compound	symmetry	case	experiment	functional	result
Cs2K7O3I3	#123	-	-	DFT-r2SCAN	E_form -1.39 eV per atom
AuCl	#138	-	AuCl (orthorhombic): density 7.6 g/cm³ (298 K)	vdW-DF-cx	volumetric mass density 7.83 g/cc; formation energy with respect to competing phases 40 meV atom⁻¹
Ca3HgO4	#12	-	-	r²SCAN+rVV10	volumetric mass density 5.45 g/cc; formation energy with respect to competing phases 6 meV atom⁻¹; cohesion energy 4.96 eV per atom
tetragonal TlInTe2	-	-	-	r²SCAN, of the electrons alone, at long wavelengths	refractive index (RI) 3.250; optical anisotropy Δn 0.185
Pt5SnP	P4/mmm	-	-	DFT-r2SCAN	E_form -0.41 eV per atom
ThNi2Si2	#139	-	-	DFT-PBEsol	resistivity of a square wire of width 8 nm at room temperature 21.2 μΩ·cm
Cs2InAlCl6	#225	-	-	r²SCAN+rVV10	volume 29.9 Å³ per atom
LiSrBi2I	#129	-	-	r²SCAN+rVV10	net magnetic moment μ 0.00 μB/atom
LiAcSb2Se	Cm	wavelength: 1064, thickness: 10	-	r²SCAN+rVV10	lowest of the three principal plasma energies 0.75 eV; intermediate-to-maximum principal plasma frequency ratio 0.42; R at 1064 nm 65 %; plasmonic figure of merit −ε′/ε″ at 1064 nm 0.74; L* colour parameter 79; a* value -3
ScIr3B	#221	compare: mixture	-	LDA against the same mixture	LDA energy relative to the mixture of competing phases 101 meV atom⁻¹
Sr2PdTiO6	#194	-	-	DFT-r2SCAN	volume 12.3 Å³ per atom
Na2BaSnS4	I-42d	-	-	r²SCAN, of the electrons alone, at long wavelengths	refractive index (RI) 2.120; optical anisotropy Δn 0.117